First-principles data

formula & symmetry & theory & result \\
\hline
La3CoAl3Si2 & P-62m, hexagonal & PBEsol+DMFT & max. long-lived d moment (PM state) 0.192 μ_B; largest instantaneous d-shell magnetic moment 1.469 μ_B; quasiparticle mass enhancement 1/Z 1.147 \\
Ba2Au & P-3m1, trigonal & PBEsol & DOS within ~0.4 eV of EF 0.797 states/eV per atom \\